compound; space group; method; wavelength (dip in reflectance) [nm]; reflectance (dip in reflectance) [%]
Sc4Sn3; I-43d, no. 220; r2SCAN meta-GGA; 740; 50
YSnS; P4/nmm; r2SCAN meta-GGA; 490; 30